First-principles data

formula	system	functional	remark	result
Ar at the Cu/β-Si₃N₄ coincidence phase boundary, (111) plane of Cu against (0001) plane of β-Si₃N₄	areal solute density 1/0.50 nm⁻², commensurate 9:1 surface cells, θ = 0°, ε(Si₃N₄) = -0.3%, -0.3%	r2SCAN	not checked against measurements; an idealized interface, with no sites tried inside the Si3N4; the conductor would break within itself first; the fracture surfaces are metastable	free-surface segregation energy from a substitutional site in bulk Cu (negative if bound) (solute on the Cu fracture surface) -6.07 eV
Nb at the Cu/TiN coincidence phase boundary with (111) planes facing each other and N-terminated TiN	areal solute density 1/0.66 nm⁻², commensurate 4:3 surface cells, θ = 30°, ε(TiN) = -2.4%, -2.4%	r2SCAN	not checked against measurements; an idealized interface, with no sites tried inside the TiN; may depend strongly on the coverage; the two sides sheared, so it depends on the coverage	free-surface segregation energy from a substitutional site in bulk Cu (negative if bound) (solute on the TiN fracture surface) -3.62 eV
fcc Cu Σ5 (001) twist grain boundary containing Y	0.64 nm² per solute atom	r2SCAN	not checked against measurements	free-surface segregation energy from a substitutional site in bulk Cu (negative if bound) (solute at its most stable site on either fracture surface) -2.07 eV
Nb at the Cu/TaN coincidence phase boundary, (111) plane of Cu against the Ta-terminated (0001) plane of WC-type TaN	areal solute density 1/0.66 nm⁻², commensurate 4:3 surface cells, θ = 30°, ε(TaN) = -0.6%, -0.6%	r2SCAN	not checked against measurements; an idealized interface, with no sites tried inside the TaN; the host has moments that may be an artifact; the conductor would break within itself first	free-surface segregation energy from a substitutional site in bulk Cu (negative if bound) (solute on the TaN fracture surface) -0.57 eV